First-principles data

hexagonal Ta₂N (P3̄1m) / MACE-MPA-0 (machine-learned potential) / stiffness matrix element C44: 106.4 GPa
CuCd2ScS4 (I-42m) / PET-OMat-S+D3(BJ) (machine-learned potential) / stiffness matrix element C44: 18.99 GPa / frequency of the highest optical mode at Γ in the computed cell: 347.7 cm^-1 / VRH Poisson's ratio: 0.409 / polycrystalline longitudinal sound velocity: 4.486 km/s / polycrystalline transverse sound velocity: 1.757 km/s / Debye temperature (elastic): 209.5 K
D019 SnMg₃ / MACE-MPA-0 (machine-learned potential) / stiffness matrix element C44: 11.61 GPa / VRH Poisson's ratio: 0.356 / polycrystalline longitudinal sound velocity: 4.148 km/s / polycrystalline transverse sound velocity: 1.963 km/s / Debye temperature (elastic): 232.0 K
In2GaAlSb4 (P-4m2) / PET-OMat-S (machine-learned potential) / stiffness matrix element C44: 29.06 GPa / VRH Poisson's ratio: 0.275 / estimated Vickers hardness (empirical correlation): 3.281 GPa
ZnCu₆ (R3̄m) / PET-MAD-S 1.6 (machine-learned potential) / stiffness matrix element C44: 43.82 GPa / VRH Poisson's ratio: 0.327 / polycrystalline longitudinal sound velocity: 4.648 km/s / polycrystalline transverse sound velocity: 2.355 km/s / Debye temperature (elastic): 345.5 K
Sc2BiO4Br (P4/mmm) / MACE-MPA-0 (machine-learned potential) / stiffness matrix element C44: 7.96 GPa / VRH Poisson's ratio: 0.357
RuTaN (P4/nmm) / PET-OMat-S (machine-learned potential) / stiffness matrix element C44: 136.6 GPa / VRH Poisson's ratio: 0.262 / polycrystalline longitudinal sound velocity: 6.097 km/s / polycrystalline transverse sound velocity: 3.463 km/s / Debye temperature (elastic): 498.1 K
Ag₃LiH₄F₈ (R3̄m) / SevenNet-l3i5 (machine-learned potential) / stiffness matrix element C44: 4.90 GPa / frequency of the highest optical mode at Γ in the computed cell: 1577 cm^-1 / energy of mixing ΔE_mix (reference states: AgHF₂ and LiHF₂, both in space group R3̄m): 15.48 meV atom⁻¹
PI₃ (R3̄) / PET-OMAD-S+D3(BJ) (machine-learned potential) / stiffness matrix element C44: 12.15 GPa / VRH Poisson's ratio: 0.215
CdPbTe₂ (R3m) / MACE-MPA-0+D3(BJ) (machine-learned potential) (remark: doubtful: it relaxed to a cell whose proportions differ from the given one's by over 8%) / stiffness matrix element C44: 2.49 GPa / VRH Poisson's ratio: 0.378
ordered Na₀.₅Li₀.₅Ta₀.₅Nb₀.₅O₃ (R3) / MACE-MPA-0 (machine-learned potential) / stiffness matrix element C44: 47.51 GPa / frequency of the highest optical mode at Γ in the computed cell: 895.9 cm^-1 / energy of mixing ΔE_mix (reference states: Li₂TaNbO₆ and Na₂TaNbO₆, both in space group R3): 17.70 meV atom⁻¹ / VRH Poisson's ratio: 0.259 / polycrystalline longitudinal sound velocity: 5.558 km/s / polycrystalline transverse sound velocity: 3.171 km/s
Re₂BiCsO₈ (P3̄m1) / PET-MAD-S 1.6 (machine-learned potential) / stiffness matrix element C44: 11.93 GPa / frequency of the highest optical mode at Γ in the computed cell: 948.0 cm^-1 / VRH Poisson's ratio: 0.355 / polycrystalline longitudinal sound velocity: 2.219 km/s / polycrystalline transverse sound velocity: 1.052 km/s / Debye temperature (elastic): 124.8 K